## substitutional Ga on the As site near the interface of HfO2 on GaAs(110), 5.2 Å into the GaAs from interface 1, the upper (110) face of GaAs against HfO2, at a site bonded to 4 Ga
HSE06 results
remark: one site in one model; this method missed its lab check
vertical level above valence band of GaAs (charge +1 to 0): 0.32 eV
relaxation energy after the vertical transition (charge +1 to 0): 0.28 eV
vertical level above valence band of GaAs (charge 0 to +1): -0.15 eV
relaxation energy after the vertical transition (charge 0 to +1): 0.20 eV
mass-weighted displacement ΔQ between the charge states (+1/0): 2.9 amu^½ Å

## P-vacancy defect near the interface of a pseudomorphically strained In0.5Ga0.5P epilayer on GaAs(001), 3.5 Å into the In0.5Ga0.5P from interface 1, at a site bonded to 2 Ga + 2 In
HSE06 results
remark: one site in one model; one charge is only metastable; includes a wider rearrangement of the stack; this method missed its lab check; includes rebonding
vertical level above valence band of GaAs (charge -1 to -2): 1.68 eV
relaxation energy after the vertical transition (charge -1 to -2): 0.30 eV
vertical level above valence band of GaAs (charge -2 to -1): 0.88 eV
relaxation energy after the vertical transition (charge -2 to -1): 0.49 eV
mass-weighted displacement ΔQ between the charge states (-1/-2): 11.0 amu^½ Å